{"compound": "amorphous InGaZnO4 (cooled at 3 K/ps)", "system": "O atom (bonded to 1 In, 1 Ga and 2 Zn; 3.75 Å from the defect) at an O vacancy (charge +2; the missing O was bonded to 3 Ga; nearest metals Ga at 1.7 Å, Ga at 2.1 Å, Ga at 2.7 Å, Ga at 2.7 Å and In at 3.3 Å)", "method": "r²SCAN", "remark": "such values missed their lab check; a learned potential made the glass; includes a lasting rearrangement of the glass", "quadrupole coupling C_Q of ¹⁷O [MHz]": -3.28, "field-gradient asymmetry η": 0.86}